Computed values

We ran rMS-RPBEl on Al$_{5}$Mn$_{3}$ (P4/mmm, No. 123) and found that its formation energy is -0.21 eV per atom.

We ran SCAN+rVV10 on TaLi$_{2}$O$_{3}$ (C2/m, No. 12) (C2/m order) (remark: doubtful: it includes the strain energy of another functional's geometry) and found that its formation energy is -2.64 eV per atom.

We ran PET-OMat-S (machine-learned potential) on Sn$_{3}$GaPd$_{2}$Ca$_{2}$ (Cm, No. 8) and found that its formation energy is -0.67 eV per atom.

When Li$_{6}$H$_{2}$ClF$_{3}$ (Cm, No. 8) is calculated with r2SCAN-L (remark: doubtful: it includes the strain energy of another functional's geometry), the formation energy is -1.93 eV per atom.

When Ru$_{5}$Ti$_{2}$ (R$\bar{3}$m, No. 166) is calculated with PET-OMAD-S (machine-learned potential), the formation energy is -0.01 eV per atom.

We ran MACE-MPA-0 (machine-learned potential) on PdRuTi$_{6}$ (Pm$\bar{3}$, No. 200) and found that its formation energy is -0.33 eV per atom.

When Ga$_{2}$MgGeN$_{4}$ (Pmm2, No. 25) is calculated with LDA (remark: doubtful: it includes the strain energy of another functional's geometry), the formation energy is -0.70 eV per atom.

We ran r²SCAN on OsBa$_{2}$P$_{2}$ (I4/mmm, No. 139) (remark: doubtful: it includes the strain energy of another functional's geometry) and found that its formation energy is -0.47 eV per atom.

We ran r2SCAN+D3(BJ) on SnHgCu$_{2}$S$_{2}$Te$_{2}$ (Fmm2, No. 42) and found that its formation energy is -0.27 eV per atom.

We ran rev-vdW-DF2 on ZnTa$_{2}$C (R$\bar{3}$m, No. 166) and found that its formation energy is -0.45 eV per atom.

When Al$_{2}$Mg$_{3}$O$_{6}$ (R3m, No. 160) is calculated with PBEsol, the formation energy is -2.84 eV per atom.

When AlCuAgSc (F$\bar{4}$3m, No. 216) is calculated with PBEsol, the formation energy is -0.36 eV per atom.

When Zr$_{4}$N$_{5}$ (I4/m, No. 87) is calculated with r²SCAN, the formation energy is -1.85 eV per atom.

We ran LDA on LiAuMn (I4mm, No. 107) (remark: doubtful: it includes the strain energy of another functional's geometry) and found that its formation energy is 0.07 eV per atom.

When Cu2HgSiO4 (Pmn21) is calculated with MACE-MPA-0 (machine-learned potential), the formation energy is -1.29 eV per atom.

When GaIn$_{4}$P$_{4}$As (I$\bar{4}$m2, No. 119) is calculated with r²SCAN, the formation energy is -0.38 eV per atom.

When NbTiO$_{4}$ (C2/m, No. 12) is calculated with r²SCAN, the formation energy is -3.05 eV per atom.

We ran r²SCAN on CoPS (Pmn21) and found that its formation energy is -0.62 eV per atom.

When GeBi$_{4}$Se$_{7}$ (P$\bar{3}$m1, No. 164) is calculated with AM05 (remark: doubtful: it includes the strain energy of another functional's geometry), the formation energy is -0.35 eV per atom.

When Y3Mn2In3 (P-62m) is calculated with SevenNet-l3i5 (machine-learned potential) (remark: doubtful: it relaxed to a cell whose proportions differ from the given one's by over 8%), the formation energy is -0.22 eV per atom.

We ran HSE06 on In$_{5}$PSb$_{4}$ (Cmmm, No. 65) (remark: doubtful: it includes the strain energy of another functional's geometry) and found that its formation energy is 0.14 eV per atom.

We ran PBEsol on Ag$_{2}$BaGeSi (I4mm, No. 107) and found that its formation energy is -0.34 eV per atom.

We ran optB88-vdW on Bi$_{2}$In$_{3}$Cu$_{2}$ (C2/m, No. 12) (remark: doubtful: it includes the strain energy of another functional's geometry) and found that its formation energy is 0.15 eV per atom.

We ran r²SCAN on SnZrO$_{4}$ (Pmm2, No. 25) and found that its formation energy is -2.80 eV per atom.

We ran rVV10 on Zn2Pb4I11Br (Pm) and found that its formation energy is -0.93 eV per atom.

We ran RPA@r2SCAN on V$_{2}$Zr$_{2}$CN$_{3}$ (Cmmm, No. 65) and found that its formation energy is -1.21 eV per atom.

When CSe$_{2}$ (carbon diselenide) (R$\bar{3}$c, No. 167) is calculated with HSE06 (remark: doubtful: it includes the strain energy of another functional's geometry), the formation energy is 0.72 eV per atom.

When HfVS4 (C2/m) is calculated with rev-vdW-DF2, the formation energy is -1.30 eV per atom.

We ran MS-B86bl on Au$_{3}$Co$_{3}$Fe (R3m, No. 160) (remark: doubtful: it includes the strain energy of another functional's geometry) and found that its formation energy is 0.18 eV per atom.

When IrNi8 (I4/mmm) is calculated with SevenNet-l3i5 (machine-learned potential), the formation energy is 0.00 eV per atom.

We ran rVV10 on C$_{5}$H$_{5}$F$_{3}$GaN (P2$_{1}$/c, No. 14) and found that its formation energy is -0.77 eV per atom.

We ran SOGGA11 on NbHfSrNaO$_{6}$ (F$\bar{4}$3m, No. 216) and found that its formation energy is -2.60 eV per atom.